Formula, Symmetry, Case, Theory, Remark, Result
gaseous Ni(MeCp), -, name: (methylcyclopentadienyl)nickel, ωB97M-V//ωB97X-D3(BJ), not checked against measurements; a ground state's spin is unsure, EA_ad 0.61 eV; VDE of the anion 0.73 eV
a free-standing (001) film of 6 cation layers cut from polar orthorhombic (Pca21) Hf0.5Zr0.5O2, -, "polar axis c, Hf and Zr in alternate planes, 1×2 cell, with 2 × (OH⁻ added on the positive face and H⁺ added on the negative face), doped with 2 Y for Hf and 1 O vacancy per 53 Å² cell, dopants in the outermost cation layer at the polarization's negative face", LDA on r²SCAN+rVV10 geometries, not checked against measurements; sensitive to the arrangement of H, change in vacuum-level offset upon doping (positive-polarization face minus negative-polarization face) -0.78 eV
α-AlF3, R-3c, Cu on Al's site, HSE, this method missed its lab check on levels, PL band width W(300 K) for electron capture by the 0 state 0.94 eV
pair of neutral Cs and La atoms in vacuum, -, lowest electronic state found, scalar-relativistic r²SCAN, -, energy of the second-lowest electron configuration found relative to the lowest at r = 0.35 Å 0.15 eV; energy of the second-lowest electron configuration found relative to the lowest at r = 0.4 Å 0.04 eV; energy of the second-lowest electron configuration found relative to the lowest at r = 0.45 Å 0.72 eV; energy of the second-lowest electron configuration found relative to the lowest at r = 0.7 Å 0.62 eV; energy of the second-lowest electron configuration found relative to the lowest at r = 0.8 Å 0.30 eV; energy of the second-lowest electron configuration found relative to the lowest at r = 0.9 Å 0.48 eV
vacuum-separated Hf₀.₅Zr₀.₅O₂ (010) slab containing 8 cation planes and constructed from the nonpolar orthorhombic structure (space group Pbcn), -, "indexed on a 4.9 × 5.7 × 5.2 Å cell, Hf and Zr in alternate planes, bare", r²SCAN+rVV10, not checked against measurements, "average Bader charge on the cations of cation plane 7, counting from the surface of higher vacuum energy 2.67 e; average Bader charge on the cations of cation plane 8, counting from the surface of higher vacuum energy 2.60 e"
amorphous In-Zn oxide (In:Zn = 1:2), -, "O atom (neighbours Zn at 1.93 Å (which has 4 O), Zn at 1.96 Å (4 O), In at 2.22 Å (6 O), In at 2.32 Å (5 O)), defect-free, quenched sample 1", r²SCAN, not checked against measurements; a learned potential made the glass, initial-state O 1s core-level binding energy shift relative to the O average in the defect-free film 0.09 eV
amorphous In-Ga-Zn oxide (In:Ga:Zn = 1:1:4), -, "Zn atom (bonded to 4 O at 1.89 to 2.05 Å), defect-free, quenched sample 2", r²SCAN with semicore states, such values missed their lab check; a learned potential made the glass, ⁶⁷Zn C_Q -21.7 MHz
gaseous Pt(CO)2(CNMe), -, name: dicarbonyl(methyl isocyanide)platinum, ωB97M-V//ωB97X-D3(BJ), -, E(cation//cation) − E(cation//neutral) -1.05 eV; anion relaxation energy (E_relaxed − E_neutral geometry) -0.31 eV
hafnon (hafnium(IV) silicate), -, "Al_Si, charge 0, spin 1/2, about Cs symmetry, nucleus: Si with 4 O at 1.62 to 1.63 Å, 3.29 Å from the atom with the most spin", DD-PBE0 on HSE06 geometries, "a lower, rearranged state exists", site spin magnetisation (Voronoi-cell integration) -0.001 electrons
fcc Cu(111) / 1 atomic plane of bcc Mo(110) / fcc Cu(111) junction, -, "listed from the bottom up, matched at 10:8:10 surface cells, strained by up to 1.1%, each crystal's close-packed rows turned from the last one's by 6° then 6°, the two leads aligned", r²SCAN, this method missed its lab check; an idealized interface, "thermodynamic work of adhesion, Mo/upper Cu interface 3.84 J/m^2"
pair of neutral Rb and Cs atoms in vacuum, -, "lowest electronic state found, spin-unrestricted", scalar-relativistic r²SCAN, -, ⟨S**2⟩ at r = 1.4 Å 2.41; ⟨S**2⟩ at r = 1.5 Å 2.00; ⟨S**2⟩ at r = 1.6 Å 0.00; ⟨S**2⟩ at r = 1.8 Å 0.00; ⟨S**2⟩ at r = 2 Å 0.00; ⟨S**2⟩ at r = 2.2 Å 0.00
a-InZnO (In:Zn = 1:3), -, "Zn atom (bonded to 4 O; 3.15 Å from the defect) at interstitial H (charge -1; as a hydroxyl; nearest metals Zn at 2.3 Å, Zn at 2.5 Å, Zn at 2.6 Å, In at 2.7 Å and Zn at 3.0 Å)", HSE06 on r²SCAN geometries, "such values missed their lab check; a learned potential made the glass; it may ionize in a larger cell; metals trap two of the electrons, and in HSE06 such forms are almost never as stable as charge +1", ⁶⁷Zn C_Q 15.2 MHz
low-density amorphous structure of InGaZnO₄ at 5.53 grams per cubic centimetre, -, "O atom (bonded to 3 Ga; 3.22 Å from the defect) at an O vacancy holding one H (charge -1; as H on metal; the missing O was bonded to 1 Ga and 2 Zn; nearest metals Zn at 1.8 Å, Zn at 2.5 Å, Ga at 2.7 Å, Zn at 3.4 Å and Ga at 3.8 Å)", r²SCAN, "not checked against measurements; a learned potential made the glass; metals trap two of the electrons, and in HSE06 such forms are almost never as stable as charge +1; without the cell's charged background, about 0.2 eV higher per unit of positive charge; with the core hole its sign may differ", "initial-state O 1s core-level binding energy shift relative to the O average in the defect-free film -0.29 eV; initial-state contribution to the O 1s binding energy shift, referenced to the same atom with no defect present -0.14 eV"
t-HfO₂:Al (P42/nmc) with 12.5% Al on the cation sublattice and 3.12% charge-compensating V_O on the O sublattice, -, "clamped to the polar phase's (111) plane at 0% biaxial strain, in its own lowest orientation, one quasi-random Hf28Al4O62 cell", DFT-LDA, "the same calculation in r2SCAN+rVV10 missed its lab check; the tetragonal cell is distorted, and is tetragonal only on average", "mean static dielectric constant at fixed strain 23.2; static ε^S33 in the film frame, fourfold axis at ~55° to the film normal 23.4; lowest principal low-frequency permittivity at constant strain, electronic plus ionic 18.5; intermediate principal value of the clamped static dielectric tensor 23.9; largest principal static εr at constant strain 27.1"
tetragonal (P42/nmc) Hf0.5Zr0.5O2 with Ga on 6.25% of the cation sites and compensating vacancies on 1.56% of the O sites, -, "clamped to the polar phase's (001) plane at -3% biaxial strain, in its own lowest orientation, one quasi-random Hf15Zr15Ga2O63 cell", r²SCAN, the same calculation in r2SCAN+rVV10 missed its lab check; the tetragonal cell has distorted in this method, ΔE vs. polar Pca21 film -18.4 meV per formula unit
pair of neutral Si and Au atoms in vacuum, -, "lowest electronic state found, relative to the separate atoms", scalar-relativistic r²SCAN, not checked against measurements, interatomic potential at 0.6 Å 884.1 eV; interatomic potential at 0.7 Å 525.7 eV; interatomic potential at 0.8 Å 325.4 eV; interatomic potential at 0.9 Å 202.9 eV; interatomic potential at 1 Å 125.7 eV; interatomic potential at 1.1 Å 78.06 eV
reaction MoCp(CO)2(NO)* → Mo(CO)2(NO)* + (Cp)* on Mo(110) precovered with 11.4 H per nm², -, 1.75 nm² cell, harmonic transition-state theory on optB88-vdW//rev-vdW-DF2, "the same calculation in rev-vdW-DF2 missed its lab check on clean surfaces' barriers; DFT didn't follow the whole path; may be too fast, as any rise to the separated fragments isn't counted", "log10(reaction probability per collision from the gas) at 300 °C, site blocking by the layer ignored -0.2"
reaction SiHOC(CH3)(CHC(CH3)(O))* → SiOC(CH3)(CHC(CH3)(O))* + H* on Ni/Si-terminated NiSi(010) (axes b < a < c), -, -, r²SCAN+rVV10//rev-vdW-DF2, not checked against measurements, reaction energy with each species adsorbed separately -0.28 eV
amorphous In-Ga-Zn oxide (In:Ga:Zn = 1:3:6), -, "O atom (bonded to 1 Ga and 3 Zn at 1.84 to 2.08 Å), defect-free, quenched sample 1", r²SCAN, such values missed their lab check; a learned potential made the glass, oxygen-17 quadrupolar coupling C_Q -1.34 MHz; EFG asymmetry parameter η 0.39
"methylated amorphous SiO2 (a model of SiOCH), with 2.8 Si-CH3 and 1.4 OH per nm²", -, "reaction BuNH2 → C4H10N* + H* (by N-H scission, opening one of the surface's Si-O bonds; BuNH2 = butylamine), 1.45 nm² cell, gas at 10 Pa", transition-state theory on rev-vdW-DF2//r²SCAN+rVV10, "this method missed its lab check on sticking probabilities; a lower path may exist; one patch of a glass that a learned potential made; the product can fall back, so it assumes a further step that takes 1 s; the slab may have a lower form; with estimated vibrations", "lg(r_net / s⁻¹) per site, competing pathways excluded, T = 150 °C -9.2; lg(r_net / s⁻¹) per site, competing pathways excluded, T = 250 °C -10.2; lg(r_net / s⁻¹) per site, competing pathways excluded, T = 350 °C -10.8; lg(r_net / s⁻¹) per site, competing pathways excluded, T = 450 °C -11.3"
Si₀.₅Ge₀.₅(100)-(2×1) with the dangling bond of each dimer atom saturated by one Cl, -, "reaction Cl* + B2H6 → H* + B2H5Cl, 1.22 nm² cell", rev-vdW-DF2//r²SCAN+rVV10, r2SCAN+rVV10 missed its lab check on barriers; a lower path may exist; one random arrangement of the alloy, activation energy from the adsorbed state 1.62 eV; energy of the transition state with respect to the separated reactants 1.45 eV
a-Al₂O₃/a-InGa₃Zn₂O₈ stack, -, "O atom (bonded to 1 Ga at 1.88 Å, 1 Zn at 1.99 Å and 1 In at 2.17 Å; 4.3 Å into the amorphous InGa3Zn2O8 from the interface) in a stack", PBEsol ΔSCF on HSE06 geometries, atoms' shifts narrowly missed their lab check; one small model of the interface, "O 1s core-level shift with respect to the mean binding energy in the a-InGa₃Zn₂O₈ interior -0.42 eV; ΔEB(O 1s, initial state) relative to the amorphous InGa₃Zn₂O₈ interior mean -0.28 eV; final-state screening component of the O 1s XPS shift from the mean line in the bulk-like region of the amorphous InGa₃Zn₂O₈ -0.14 eV"
amorphous In-Ga-Zn oxide (In:Ga:Zn = 3:2:1), -, "O atom (bonded to 1 In, 1 Ga and 2 Zn; 3.61 Å from the defect) at interstitial H (charge -1; as H on metal; nearest metals Zn at 1.8 Å, In at 1.9 Å, Ga at 2.9 Å, Zn at 3.1 Å and In at 3.1 Å)", HSE06 on r²SCAN geometries, such values missed their lab check; a learned potential made the glass; usually not the lowest form at this charge, oxygen-17 quadrupolar coupling C_Q -2.15 MHz
reaction Al(acac)I* → Al(acac)* + I* on Al-terminated θ-CuAl2(001), -, acac: acetylacetonate, harmonic transition-state theory on optB88-vdW//rev-vdW-DF2, the same calculation in rev-vdW-DF2 missed its lab check on barriers; the surface itself rearranges, "lg(k_fwd/s⁻¹) at 200 °C 5.3; lg(k_fwd/s⁻¹) at 300 °C 6.7; lg(k_fwd/s⁻¹) at 400 °C 7.6; common logarithm of the rate constant of the back reaction in s⁻¹ per site, at 300 °C and unit coverages 11.8"